DFT results

* MnFeS2O8 (Amm2), (2,2) superlattice: DFT-PBE ΔEf -1.3 eV atom⁻¹
* Pb2Cd2Se2TeS (Pc), (2,2) superlattice: DFT-r2SCAN harmonic average of the effective mass of holes over crystal directions 0.665 m₀